First-principles data

Zr2MnSi2 (space group C2/m) | r2SCAN meta-GGA | mean distance d_avg of the 4 nearest atoms from the Mn site: 2.309 angstrom